Within DFT-HSE06, Pd(AsF₆)₂ in P1̄ is found to have a theoretical energy gap of 4.3 eV.